Calculations on Zn2ScPd2 (C2/m) with WC yield an average DOS within approximately ±0.2 eV of the Fermi level of 0.409 states/eV per atom.
Calculations on Pt₂Ge (I4/mmm) (with the lattice vectors of Pt₂Si) with DFT-PBEsol yield a ρ0λ within the basal plane of 17.81 10⁻¹⁶ Ω m² and a ρλ along the c-axis of 6.316 10⁻¹⁶ Ω m².
With PET-OMAD-S (machine-learned potential), we obtain for Ba2BiI (R-3m) a bulk modulus B of 19 GPa.
Calculations on Zr2Se (P63/mmc) with GFN1-xTB (tight binding) (remark: doubtful: it relaxed to a cell whose proportions differ from the given one's by over 8%; without LO-TO splitting) yield a highest-frequency Γ mode without LO–TO splitting of 156 cm^-1.